Computed values

Task: estimate the HSE06-D3(BJ)//r2SCAN+rVV10 with a ωB97M-V cluster correction result for the reaction O-H* + BCl3 + pyridine → O-BCl2* + pyridine·HCl (first ligand exchange) on OH-terminated α-cristobalite SiO2(101) with 4.9 OH nm⁻² as single silanols (simulation cell of area 1.63 nm²) (remark: not checked against measurements).
Answer: co-adsorption energy of both molecules before reaction, negative if bound -2.36 eV, overall reaction energy ΔE (isolated reactants → isolated products) -1.09 eV, energy of reaction with all products still adsorbed, relative to the isolated reactants -2.62 eV and ΔE for desorption of the volatile product 1.53 eV